Compound & Symmetry & Case & measured & Theory & Remark & Result \\
\hline
CsRb5BaSi8O20 & Cm & - & - & DFT-r2SCAN & - & crystal density 3.51 g/cc; energy above the convex hull of competing phases 49 meV atom⁻¹; cohesive energy E$_{c}$ 5.66 eV atom⁻¹ \\
Hf7C5Cl4 & P-3m1 & - & - & DFT-PBEsol & - & magnetic moment 0.00 μB per atom \\
beta-HfMo2O8 & C2/c & - & - & DFT-r2SCAN & - & V/N 12.9 Å³ per atom \\
Ba3CdTi4O12 & Im-3m & (211) surface & - & DFT-r2SCAN & - & surface energy γ 0.84 J/m2 \\
matlockite-type calcium hydride bromide & - & - & - & r2SCAN+rVV10 & - & E$_{form}$ -1.55 eV atom⁻¹ \\
tetragonal AgCuTh$_{2}$N$_{2}$S$_{2}$ & #115 & - & - & DFT-HSE06 & - & magnetic moment 0.00 μB per atom \\
orthorhombic CdSb$_{2}$ & #33 & - & - & DFT-r2SCAN & - & modulus of rigidity 17 GPa; modulus of elasticity 44 GPa \\
monoclinic Cu$_{2}$In$_{4}$Se$_{7}$ & #5 & bands: hse06, direction: fastest, kelvin: 300, field: 20, length: 50 & - & ensemble Monte Carlo (on r2SCAN's valleys corrected by HSE06) & - & peak drift velocity v$_{p}$ of electrons 1.72 10⁷ cm/s; field strength at which the electron drift velocity rises to 90% of its maximum 8.7 kV/cm; threshold field E$_{th}$ for peak electron velocity 12 kV/cm; electron drift velocity reduction from E$_{peak}$ to 2E_peak 30 %; drift velocity of electrons in an electric field of 20 kV/cm 1.36 10⁷ cm/s; ensemble-averaged electron energy at a field strength of 20 kV/cm 0.580 eV \\
tetragonal RbTeO$_{3}$ & #107 & gap: G0W0 & - & the Bethe-Salpeter equation (on r2SCAN's bands, from G0W0's gap) & - & calculated E$_{opt}$ (lowest bright exciton, QP gap from G0W0) 2.60 eV \\
tetragonal Ag$_{2}$Ba$_{6}$CdSi$_{4}$Te$_{16}$ & #122 & temperature: 300 & - & Boltzmann equation in PET-MAD, on a structure that the potential relaxed and DFT didn't & - & ratio of coherences' conductivity κ$_{C}$ to total lattice thermal conductivity at 300 K (Boltzmann equation, machine-learned force field) 40.05 %; 4ph share of the total scattering rate of heat-carrying phonons at 300 K (phonon BTE with an ML potential) 7.9 %; thermal-conductivity-weighted median phonon mean free path at 300 K from the BTE with a machine-learning interatomic potential 43.3 nm; lattice thermal conductivity along the a axis at 300 K from the Boltzmann transport equation with a machine learning interatomic potential 0.45 W/(m·K); lattice thermal conductivity along the b axis at 300 K from the Boltzmann transport equation with a machine-learning potential 0.45 W/(m·K); phonon thermal conductivity along the c axis at 300 K from the BTE with an ML potential 0.49 W/(m·K) \\
tetragonal MnAlSi & #129 & - & - & DFT-r2SCAN & - & crystal density 4.37 g/cc; energy above the convex hull of competing phases 40 meV atom⁻¹; cohesive energy E$_{c}$ 4.11 eV atom⁻¹; density of states at the Fermi energy 0.30 per eV per atom \\
Zr4C3 & C2/m & - & - & DFT-PBEsol & - & magnetic moment 0.00 μB per atom \\
10H-silicon carbide & #156 & - & SiC (phase not stated): bulk modulus = 217 GPa (ceramic, hot-pressed) & DFT-r2SCAN & - & bulk modulus K 228 GPa \\
monoclinic SiTe$_{2}$O$_{8}$ & #5 & - & - & Boltzmann equation in the hybrid HSE06 & - & fractional contribution of the wave-like channel to κ$_{ph}$ at T = 300 K (BTE, HSE06 force constants) 1.43 %; HSE06 Boltzmann-transport lattice thermal conductivity anisotropy (highest/lowest direction) at 300 K 1.98; phonon thermal conductivity κ$_{ph}$ at 300 K in the direction of poorest heat conduction, calculated with HSE06 12.5 W/(m·K); average phonon broadening relative to mode frequency at 300 K from the BTE with the HSE06 hybrid functional 0.74 %; average lattice thermal conductivity at 300 K from the Boltzmann transport equation (HSE06) 19.51 W/(m·K) \\
Sn5GeSi2 & I-4 & - & - & DFT-r2SCAN & - & bulk modulus K 55 GPa \\
cubic HfTi$_{3}$W$_{2}$Al$_{2}$ & #224 & - & - & r2SCAN, intrinsic part, bands filled at 300 K & - & r2SCAN SHC 392 ħ/e S/cm; unconventional spin Hall conductivity (r²SCAN, spin polarisation along the spin flow) 0 ħ/e S/cm \\
rhombohedral Li$_{2}$Ca$_{6}$Sc$_{4}$O$_{11}$ & #166 & wavelength: 555, thickness: 200 & - & PBEsol, for the best-conducting or the mean polarisation & - & energy of the lowest-lying plasmon mode for the most conducting or the mean polarization 1.90 eV \\
tetragonal Be$_{3}$PtTe$_{4}$ & #131 & temperature: 300 & - & r2SCAN+rVV10 & - & c-axis phonon thermal conductivity κ$_{ph}$ at T = 300 K (Boltzmann transport equation, r²SCAN meta-GGA) 7.93 W/(m·K) \\
CrTaO4 & Cmmm & - & - & derived from displacements and Berry phases for the dielectric response (r2SCAN+U) & - & lowest IR-active phonon frequency 70 cm^-1 \\
NiTi2O5 & C2/c & - & - & DFT-HSE06 & - & calculated E$_{gap}$ 3.50 eV \\
rhombohedral Mg$_{4}$VO$_{5}$ & #166 & - & - & r2SCAN+U & - & V/N 9.4 Å³ per atom \\
triclinic CeHf$_{7}$O$_{16}$ & #2 & - & - & DFT-HSE06 & - & magnetic moment 0.00 μB per atom \\
orthorhombic ScNbB$_{4}$ & #71 & - & - & DFT-r2SCAN & - & crystal density 5.30 g/cc; energy above the convex hull of competing phases 16 meV atom⁻¹; cohesive energy E$_{c}$ 6.81 eV atom⁻¹; density of states at the Fermi energy 0.13 per eV per atom \\
orthorhombic YScTe$_{6}$ & #38 & - & - & DFT-PBEsol & - & magnetic moment 0.00 μB per atom \\
orthorhombic TiNb (010) surface & #65 & - & - & DFT-r2SCAN & - & vacuum work function 3.99 eV \\
triclinic Cu$_{3}$Cd$_{6}$In$_{3}$Sn$_{2}$S$_{14}$ & #1 & - & - & r2SCAN+rVV10, an upper bound & - & energy gain from the polar distortion 6.9 meV atom⁻¹; polarisation switching energy barrier E$_{b}$ 10.2 meV atom⁻¹ \\
MoO3 & R3 & temperature: 900, bands: hse06, carriers: electrons, doping: 19 & - & phonons at Γ and the response to a field (r2SCAN) & - & static relative permittivity supplied to AMSET 14.9; effective PO phonon energy ħω_PO 79 meV \\
trigonal YSc$_{2}$N$_{3}$ & #164 & - & - & DFT-HSE06 & - & lattice thermal conductivity κ$_{a}$ at 300 K (Boltzmann transport, HSE06 hybrid functional) 16.77 W/(m·K); lattice thermal conductivity along the b axis at 300 K from the Boltzmann transport equation with HSE06 16.77 W/(m·K); component of the lattice thermal conductivity tensor along c at 300 K (DFT-HSE06, BTE) 15.06 W/(m·K); phonon mean free path at 50% cumulative lattice thermal conductivity at 300 K (BTE, HSE06) 36.8 nm; directionally averaged lattice thermal conductivity κ$_{L}$ of the isotopically pure crystal at 300 K from the HSE06 phonon BTE 16.20 W/(m·K); proportion of heat-carrying phonon scattering due to 4-phonon interactions at 300 K (Peierls-Boltzmann equation, HSE06 hybrid functional) 5.8 % \\
Sm2Mn2O7 & Fd-3m & - & - & r2SCAN+U & 4f levels left out & calculated E$_{gap}$ 1.45 eV \\
Ra6BaPt2Te2 & P-3m1 & no spin & - & r2SCAN+rVV10 & - & crystal density 6.52 g/cc; cohesive energy E$_{c}$ 3.70 eV atom⁻¹; density of states at the Fermi energy 0.368 per eV per atom \\
cubic Rb$_{2}$LiFeF$_{6}$ (111) surface & #225 & another cut & - & DFT-r2SCAN & may be polar & surface energy γ 0.64 J/m2 \\
tetragonal GaHf$_{2}$TaO$_{8}$ & #121 & - & - & DFT-PBEsol & - & crystal density 9.71 g/cc; energy above the convex hull of competing phases 47 meV atom⁻¹ \\